| Formula | System | Functional | Remark | Result |
|---|---|---|---|---|
| HfO2:(Sr,Ta) in the polar Pca2₁ phase, on 6.25% and 12.5% of cation sites respectively | stress-free, one quasi-random Hf26Ta4Sr2O64 cell | DFT-LDA | not checked against measurements | cell length a 5.192 Å; b lattice parameter 4.991 Å; c-axis lattice parameter 5.042 Å |
| layered hexagonal GaN alloyed with Gd (33.3% of the cation sublattice), flat layers imposed | clamped to the wurtzite phase's (0001) plane at -1% biaxial strain, one quasi-random Ga32Gd16N48 cell | DFT-LDA | not checked against measurements | cell length a 3.339 Å; c-axis lattice parameter 5.457 Å |
| zincblende Zn0.67Mg0.33O with 2.08% of the anion sites occupied by Se | stress-free, one quasi-random Zn32Mg16O47Se cell | DFT-LDA | not checked against measurements | cell length a 4.518 Å |
| rock salt Al0.75Sc0.25N with Ti on 8.33% of the cation sites and C on 8.33% of the anion sites | stress-free, one quasi-random Al32Sc12Ti4C4N44 cell | r2SCAN meta-GGA | not checked against measurements | cell length a 4.207 Å |
| zinc blende AlN with Zn on 8.33% of the cation sites and Sn on 8.33% of the cation sites | stress-free, one quasi-random Al40Zn4Sn4N48 cell | DFT (PBEsol) | not checked against measurements | cell length a 4.437 Å |
| wurtzite Al0.67Sc0.33N co-doped with Ca (8.33% of cation sites) and Ti (8.33% of cation sites) | stress-free, one quasi-random Al24Sc16Ti4Ca4N48 cell | r2SCAN meta-GGA | not checked against measurements | cell length a 3.356 Å; c-axis lattice parameter 5.000 Å |
| perovskite-type SrZrO3/BaZrO3 superlattice with (111) interfaces | 1 and 1 cation planes in turn, stress-free, space group Pmn21, pseudocubic axes a ≤ b ≤ c | r2SCAN+rVV10 | not checked against measurements | a-axis length 4.137 Å; b-axis lattice constant 4.156 Å; c-axis lattice constant 4.156 Å; V/Z 71.44 Å³; avg. ∠M–X–M (X = anion linking MX₆ octahedra) 162.9 ° |
| NaCl-type AlN with 16.7% Mg and 16.7% Sn substitution on the cation sublattice | stress-free, one quasi-random Al32Mg8Sn8N48 cell | r2SCAN meta-GGA | not checked against measurements | cell length a 4.194 Å |
| h-BN-like bulk Al0.67Sc0.33N (layers kept flat) with 8.33% cation-site Zn and 8.33% anion-site O substitution | stress-free, one quasi-random Al28Sc16Zn4N44O4 cell | DFT (PBEsol) | not checked against measurements | cell length a 3.432 Å; c-axis lattice parameter 4.325 Å |
| perovskite (BaTiO3)_8 containing 2 Ba-site La and 2 Ti-site Sc | one quasi-random cell, stress-free, space group Cm, pseudocubic axes a ≤ b ≤ c | DFT (PBEsol) | not checked against measurements | a-axis length 4.000 Å; b-axis lattice constant 4.000 Å; c-axis lattice constant 4.001 Å; V/Z 64.00 Å³; avg. ∠M–X–M (X = anion linking MX₆ octahedra) 171.3 °; maximum deviation of the cell angles from 90° 0.3 ° |
| Hf0.5Zr0.5O2:(Al,P) in the polar Pca2₁ phase, on 3.12% and 3.12% of cation sites respectively | stress-free, one quasi-random Hf15Zr15AlPO64 cell | DFT-LDA | not checked against measurements | cell length a 5.214 Å; b lattice parameter 4.994 Å; c-axis lattice parameter 5.007 Å |
| zinc blende AlN with Mg on 25% of the cation sites and Sn on 25% of the cation sites | stress-free, one quasi-random Al24Mg12Sn12N48 cell | DFT (PBEsol) | not checked against measurements | cell length a 4.593 Å |